Calculated properties

formula  space group  case  theory  elastic modulus C$_{44}$ [GPa]  ν$_{H}$  v$_{L}$ (polycrystal) [km s⁻¹]  transverse acoustic velocity v$_{T}$ in polycrystalline form [km s⁻¹]  Debye temperature from elastic wave velocities [K]
Ac2SeTeH2  P-3m1  on the lattice of Ac2SeTeF2  SevenNet-l3i5 (machine-learned potential)  19.85  0.246  3.114  1.808  203.8